Calculated properties

| Crystal | Space group | Theory | Result |
|---|---|---|---|
| CdAu$_2$Ag$_6$Zn$_3$ | C2/m | PET-OMat-S (machine-learned potential) | ΔE$_f$ -0.1 eV atom⁻¹ |
| NaK2P | Fm-3m | DFT-PBEsol | computed smallest direct gap 0.464 eV |